Computed values

Task: estimate the r2SCAN+rVV10 result for TlErSe2 (R-3m) (at 600 K).
Answer: cutoff frequency for 50% of the phonon heat transport 37 cm-1 and cutoff frequency for 90% of the phonon heat transport 143 cm-1

Q: What does r²SCAN give for CuAlGeS4 (I-4) (at 300 K)?
A: The κph ∥ a is 9.1 W/m-K, the lattice thermal conductivity along the b axis is 9.1 W/m-K and the c-axis lattice thermal conductivity is 9.5 W/m-K.

Q: What does r2SCAN+rVV10 give for CsKNaSb (P-3m1)?
A: The square root of the per-axis mean-square displacement (MSD) of Cs at 0 K is 0.052 angstrom, the square root of the per-axis mean-square displacement (MSD) of K at 0 K is 0.070 angstrom, the square root of the per-axis mean-square displacement (MSD) of Na at 0 K is 0.080 angstrom and the square root of the per-axis mean-square displacement (MSD) of Sb at 0 K is 0.047 angstrom.

Q: What does r2SCAN+rVV10 give for silver iodide (P63mc)?
A: The u_rms of Ag along c at 298 K is 0.196 angstrom, the rms thermal displacement of Ag atoms normal to the c axis at 298 K is 0.209 angstrom, the u_rms of I along c at 298 K is 0.163 angstrom and the rms thermal displacement of I atoms normal to the c axis at 298 K is 0.182 angstrom.